Simulation summary

| formula | space group | system | theory | remark | ΔE_sub [eV] |
|---|---|---|---|---|---|
| NiTe | R3m | P substitutional on Te (P_Te), 1-in-15 replacement | mBEEF | doubtful: it includes the strain energy of another functional's geometry | 0.3 |
| Ti6CSb | R-3 | As substitutional on Sb (As_Sb), 1-in-4 replacement | r²SCAN+SOC | doubtful: it includes the strain energy of another functional's geometry | -0.3 |